## the reaction SiH2I2* → SiH2I* + I* on Si-terminated CoSi2(111) precovered with 2.7 Me-amd per nm², 1.49 nm² cell, Me-amd: N,N'-dimethylacetamidinate
RPBE//rev-vdW-DF2 results
remark: not checked against measurements; the layer rearranges into a lower form than its reference; an adsorbed state may be short-lived; the layer has a lower arrangement that the search missed
reaction energy (each species adsorbed separately): -0.74 eV

## H-covered 4H-SiC(0001), reaction SiH4(g) + H* → SiH3* + H2(g) (exchange with a surface group; the molecule's Si atom gives one of its own H atoms to the leaving group, and takes the surface's) at a surface Si atom, 0.98 nm² cell
r2SCAN+rVV10 results
remark: not checked against measurements; the path's product lies well above the lowest
reverse barrier (from the adsorbed products): 0.44 eV

## B4 ZnO, vacancy-Na pair (V_O–Na_Zn), overall spin moment 0 μB when the defect charge is +1, 1 μB when it is 0
HSE06 + one-dimensional multiphonon theory results
remark: one charge is never the lowest (negative U); such values missed their lab check badly, and real capture can be far faster
direct multiphonon capture cross-section at 300 K (hole capture at charge 0): 1.3e-19 cm²
direct multiphonon capture cross-section at 150 K (hole capture at charge 0): 5.5e-21 cm²
direct multiphonon capture cross-section at 450 K (hole capture at charge 0): 9e-19 cm²
direct multiphonon capture coefficient at 300 K (hole capture at charge 0): 1.2e-12 cm³/s
activation energy of the capture cross-section near 300 K (hole capture at charge 0): 0.13 eV

## (101)-oriented alpha-cristobalite SiO2 with 4.9 Q3 Si-OH surface sites per nm², band of the antisymmetric C-H stretch of CH3 bonded to Si (6 modes per cell) at the reacting site after the step Hf-O-H* + SiMe3(NMe2) → Hf-O-SiMe3* + HNMe2 (earlier: HfCl4 binds at O-H and loses Cl as HCl, then H2O replaces the grafted group's Cl with OH, releasing HCl (three times)), simulation cell of 1.6 nm²
r2SCAN+rVV10 results
remark: not checked against measurements; the product may have lower forms
infrared intensity (per cell, field normal to the surface): 9.3 km/mol

## gas-phase reaction AlCl2(OAc) → AlCl2 + OAc
CCSD(T)//PBE0-D3(BJ) results
remark: not checked against measurements; the program warned about an electronic state
bond dissociation enthalpy at 298 K: 582.8 kJ/mol

## EtSH adsorbed on TiN(111), with a full layer of F in the places of the next N, molecular adsorption, coverage 1.08 nm⁻²
r2SCAN+rVV10 results
remark: an idealized termination
deformation energy of the surface: 0.01 eV
deformation energy of the adsorbate: 0.00 eV
interaction energy of the deformed adsorbate and surface: -0.31 eV
nonlocal dispersion term of the adsorption energy: -0.24 eV

## hexagonal Hf (P63/mmc), under (10-10)[-12-10] shear, all other stress components relaxed
r²SCAN results
stiffness of the softest long-wavelength acoustic wave (at 10.5% shear strain): 18.3 GPa

## SiHI2 on Si-terminated Mo3Si(110) with 3.0 preadsorbed CO per nm², A = 1.35 nm²
r2SCAN+rVV10//rev-vdW-DF2 results
remark: the same calculation in rev-vdW-DF2 missed its lab check on clean surfaces; an adsorbed state may be short-lived
change in adsorption energy from the clean surface (positive if weaker): -0.04 eV

## oxygen vacancy near the interface between Al2O3 and As-terminated GaAs(001), 4.0 Å deep in a-Al2O3 from interface 1 (top As-terminated (001) surface of GaAs), 3-fold Al-coordinated site
HISS results
remark: one site in one model; not converged with the cell's size; a lower structure may be missing; the same calculation in HSE06 missed its lab check
transition level above valence band of GaAs (+2/0): 0.24 eV

## cubic Ni (Fm-3m), diffusion of the Si_Ni-V_Ni complex, path: the lowest for long-range travel
RPBE results
remark: a rival form or path lies close; this method missed its lab check
migration volume (positive if pressure raises the barrier): 1.9 Å³
slope of the migration barrier with tensile biaxial strain in the (111) plane (minimum over orientations): -38 meV/%
slope of the migration barrier with tensile biaxial strain in the (111) plane (maximum over orientations): -12 meV/%
slope of the migration barrier with tensile strain under uniaxial stress along [100] (minimum over orientations): -68 meV/%
slope of the migration barrier with tensile strain under uniaxial stress along [100] (maximum over orientations): 25 meV/%

## reaction Mo(PhEt)2* → Mo(cyclo[C(CHCH3)CHCHCHCHCH])(PhEt)* + H* on Mo(321) precovered with 7.8 H per nm², 1.67 nm² cell, PhEt: ethylbenzene
harmonic transition-state theory on rev-vdW-DF2 results
remark: this method missed its lab check on clean surfaces' barriers; any barrier to entering the layer is left out; may be too fast, as any rise to the separated fragments isn't counted
log10 of the reaction probability per collision from the gas (300 °C, if the layer doesn't block it): 0.0

## amorphous indium gallium zinc oxide with an atomic ratio of In:Ga:Zn = 1:4:1, Ga atom (bonded to 4 O; 3.16 Å from the defect) at an O vacancy holding two H (charge +2; as one H on metal and a hydroxyl; the missing O was bonded to 1 In, 1 Ga and 2 Zn; nearest metals Zn at 1.9 Å, Zn at 2.0 Å, Ga at 2.2 Å, In at 2.4 Å and Ga at 3.5 Å)
r²SCAN results
remark: such values missed their lab check; a learned potential made the glass; the structure isn't a minimum in HSE06
quadrupole coupling C_Q of ⁷¹Ga: 12.4 MHz
field-gradient asymmetry η: 0.34

## (21-31) twin in hcp Ru doped with Mg at the boundary, area per solute atom of 0.93 nm²
r²SCAN results
remark: only its sign was checked against measurements; the host has moments that may be an artifact
Rice-Wang change in the work of separation per solute atom (negative if embrittling) (solute at its most stable site on either fracture surface): -1.59 eV
change in the work of separation per area (solute at its most stable site on either fracture surface): -0.27 J/m²

## hexagonal Ti5Si3 (P63/mcm), Mn5Si3-type, uniaxial tension along [10-10], other stress components relaxed
r²SCAN results
true tensile stress (at 15% tensile strain): 25.9 GPa
true tensile stress (at 17.5% tensile strain): 27.8 GPa

## amorphous indium gallium oxide with an atomic In:Ga ratio of 3:1, O atom (bonded to 3 In; 3.39 Å from the defect) at interstitial H (charge -1; as H on metal; nearest metals Ga at 1.6 Å, In at 2.3 Å, In at 3.0 Å, Ga at 3.4 Å and In at 3.5 Å)
LAK on r2SCAN geometries results
remark: such values missed their lab check; a learned potential made the glass; usually not the lowest form at this charge; includes a lasting rearrangement of the glass
quadrupole coupling C_Q of ¹⁷O: 3.41 MHz

## shorted capacitor of tetragonal (P4mm) BaTiO3 (001) on SrO-ended SrRuO3(001) and under TiN(001), 17 cation planes thick, ending in TiO2, cubic perovskite SrRuO3 and rock-salt TiN strained to fit the film, abrupt single-domain model, polarized away from the top interface, reached by spontaneous reversal from the opposite polarity, planes counted from the interface that the polarization points away from
r2SCAN+rVV10 results
remark: not checked against measurements; the top electrode is strained by up to 6.1%
mean cation Bader charge in cation plane 7: 2.29 e
mean cation Bader charge in cation plane 8: 1.56 e
mean cation Bader charge in cation plane 9: 2.29 e
mean cation Bader charge in cation plane 10: 1.56 e
mean cation Bader charge in cation plane 11: 2.28 e
mean cation Bader charge in cation plane 12: 1.56 e

## amorphous indium zinc oxide with an atomic In:Zn ratio of 1:5, O atom (bonded to 1 In and 3 Zn; 3.86 Å from the defect) at interstitial H (charge +1; as a hydroxyl; nearest metals Zn at 2.4 Å, Zn at 2.5 Å, Zn at 2.5 Å, Zn at 2.6 Å and Zn at 2.6 Å)
HSE06 on r2SCAN geometries results
remark: such values missed their lab check; a learned potential made the glass; includes a lasting rearrangement of the glass
quadrupole coupling C_Q of ¹⁷O: -1.95 MHz

## (111) face of β-PbF2, reaction Pb* + 2 F* + SiH4(g) → Pb vacancy + PbHF(g) + SiH3F(g) at a top Pb atom (originally bonded to 7 F), cell area 1.35 nm²
rev-vdW-DF2//r2SCAN+rVV10 results
remark: r2SCAN+rVV10 missed its lab check on which materials etch; may include a rearrangement of the surface; the vacancy's form may be peculiar to r2SCAN+rVV10
overall reaction energy per atom removed: 3.47 eV

## Cl_N substitutional defect at the (10-12) twin boundary in WC-type TaN, area per solute atom of 0.69 nm²
GGA-PBEsol results
remark: not checked against measurements
Rice-Wang change in the work of separation per solute atom (negative if embrittling) (solute at its most stable site on either fracture surface): -4.09 eV

## elementary step HCOOH* → HCO* + OH* on the Ir(111) surface precovered by acetylacetonate (1.9 per nm²), 1.61 nm² cell, acac: acetylacetonate
harmonic transition-state theory on optB88-vdW//rev-vdW-DF2 results
remark: the same calculation in rev-vdW-DF2 missed its lab check on clean surfaces' barriers; any barrier to entering the layer is left out
log10 of the reaction probability per collision from the gas (300 °C, if the layer doesn't block it): -0.6

## gas-phase abstraction Rh(C2H4)2(acac) + F → Rh(CH3C(O)CHC(CH2)O)(C2H4)2 + HF, acac: acetylacetonate
PBE0-D3(BJ)//ωB97X-D3(BJ) results
remark: the same calculation in ωB97M-V missed its lab check on activation energies
activation enthalpy at 298 K (from separated reactants, doublet path): -116.6 kJ/mol

## amorphous indium zinc oxide with an atomic In:Zn ratio of 2:1, O atom (neighbours Zn at 2.01 Å (which has 4 O), In at 2.03 Å (4 O), In at 2.17 Å (6 O), In at 2.23 Å (6 O); 3.92 Å from the defect) at an O vacancy (charge +2; the missing O was bonded to 3 In and 1 Zn; nearest metals In at 2.3 Å, Zn at 2.4 Å, In at 2.7 Å, In at 2.8 Å and In at 3.0 Å), spectral broadening 1 eV, measured ZnO peak used as the energy calibration standard
r2SCAN with a full core hole results
remark: such values missed their lab check; a learned potential made the glass; includes a lasting rearrangement of the glass
onset of the O K-edge absorption (where the cross-section reaches 0.25 Mb): 531.58 eV
centroid of the O K-edge absorption (over 528 to 548 eV): 538.27 eV
peak energy of the O K-edge absorption (1st of 3 peaks): 534.7 eV
peak energy of the O K-edge absorption (2nd of 3 peaks): 537.3 eV
peak energy of the O K-edge absorption (3rd of 3 peaks): 541.1 eV

## substitutional Ni at the Si site 0.7 Å below the Si/Ti-terminated TiSi(210) surface, unit-cell axes b < c < a
RPBE on rescaled rev-vdW-DF2 geometries results
remark: the same calculation in rev-vdW-DF2 missed its lab check on pure metals
substitution energy (Ni taken from ferromagnetic solid Ni, Si returned to solid Si): 1.01 eV
segregation energy (from the like site 5.0 Å deep, negative if this site is favored): 0.22 eV

## amorphous indium gallium zinc oxide with an atomic ratio of In:Ga:Zn = 10:1:1, O atom (neighbours In at 2.10 Å (which has 4 O), In at 2.11 Å (6 O), In at 2.12 Å (5 O), Zn at 2.49 Å (5 O); 3.54 Å from the defect) at an O vacancy holding one H (charge 0; as H on metal; the missing O was bonded to 2 In and 1 Ga; nearest metals In at 2.1 Å, Ga at 2.2 Å, In at 2.4 Å, Zn at 3.8 Å and In at 3.9 Å)
HSE06 on r2SCAN geometries results
remark: a learned potential made the glass; it may ionize in a larger cell; this form is never the stable one in HSE06
net s spin on the atom (in its PAW sphere): 0.006 electrons
net p spin on the atom (in its PAW sphere): 0.062 electrons

## cubic NiSi2 (Fm-3m), bound N–vacancy pair, with the vacancy on the Ni site,
r2SCAN+rVV10 on rescaled r2SCAN geometries results
remark: not checked against measurements
log10 of the vacancies per host atom needed to trap half of the N (100 °C): -17.3
log10 of the vacancies per host atom needed to trap half of the N (400 °C): -9.8
log10 of the vacancies per host atom needed to trap half of the N (800 °C): -6.3

## Si(100)-(2×1), with one H on each dimer atom, band of the antisymmetric C-H stretch of CH3 bonded to C (2 modes per cell) at the reacting site after the step Si-H* + Hf(NEtMe)4 → Si-NEtMe* + HfH(NEtMe)3, 1.2 nm² cell
r2SCAN+rVV10 results
remark: not checked against measurements; the product may have lower forms
infrared intensity (per cell, field normal to the surface): 10 km/mol

## Ge(110) surface with H termination, reaction GaCH3(g) + H* → GaH(CH3)* (insertion in a surface bond) at a surface Ge atom, surface supercell of 1.36 nm²
ωB97M-V//r2SCAN+rVV10 results
remark: not checked against measurements
activation barrier (from the adsorbed state): 0.96 eV
transition-state energy (relative to the separated reactants): 0.76 eV
reverse barrier: 2.05 eV
overall barrier (largest rise from any state to a later one): 0.96 eV

## TiAl (P4/mmm), Cl trapped at a vacancy of Ti
PBEsol on rescaled r2SCAN geometries results
remark: not checked against measurements; run without spin, though r2SCAN would give the crystal moments
log10 of the vacancies per host atom needed to trap half of the Cl (100 °C): -35.0
log10 of the vacancies per host atom needed to trap half of the Cl (400 °C): -20.1
log10 of the vacancies per host atom needed to trap half of the Cl (800 °C): -13.1

## zinc-blende InSb, Sc replacing In (Sc_In)
HSE results
distance from the Sc atom to its nearest neighbour, Sb (charge 0): 2.83 Å
displacement of the Sc atom from the lattice site (charge 0): 0.13 Å

## H3PO4-assisted hydrolysis of the Si–O bond in Si(CH3)(OH)2-OSiH3 (a low-k organosilicate cluster model) in aqueous solution, 3 additional explicit H₂O, etchant at 1 mol L⁻¹, associative reaction path
PBE0-D3(BJ)/SMD//B3LYP-D4 results
remark: this method missed its lab check; a structure keeps a stray imaginary mode
Gibbs energy of the product complex relative to the separated reactants (25 °C): 24.1 kJ/mol

## theta-Al2O3, Mg-F pair (Mg_Al–F_O), charge -1, spin 1/2, on the O site with 3 Al at a mean 1.83 Å and the Al site with 6 O at a mean 1.93 Å, about C1 symmetry, nucleus: Al with 6 O at 1.78 to 2.04 Å, 3.23 Å from the atom with the most spin
r2SCAN on HSE06 geometries results
remark: this charge is never the stable one; the isotropic part lacks core polarization
isotropic ²⁷Al hyperfine coupling a: 79.0 MHz
axial ²⁷Al hyperfine coupling b (A∥ = a + 2b): 2.63 MHz

## gaseous RhH(CH3O)(EtCp)(CO)
ωB97X-D3(BJ) results
dipole moment: 3.08 D